Computed values

Q: What does PET-OMAD-S (machine-learned potential) give for ScNi5 (F-43m) (+1.6% (111) biaxial strain) (remark: without LO-TO splitting)?
A: The highest zone-center phonon frequency is 399 cm⁻¹.

Q: What does HISS+SOC give for Zr8AgAuIn2 (C2/m)?
A: The density of states within about 0.4 eV of the Fermi level is 0.610 states/eV per atom.

Task: estimate the r²SCAN result for Hf2GaN (P6_3/mmc).
Answer: resistivity from phonons at 300 K (in the basal plane) 21.04 μΩ cm, resistivity from phonons at 300 K (along c) 26.14 μΩ cm, electron-phonon coupling constant λ 0.399 and electrons' mean free path at 300 K 7.623 nm

Q: What does r²SCAN give for PdAgC2 (P6_3/mmc)?
A: The density is 7.797 g/cm³, the mean distance to the nearest neighbour is 2.102 Å, the lattice constant a is 2.944 Å, the lattice constant c is 13.52 Å and the mean distance from the C site to its 4 nearest neighbours is 2.123 Å.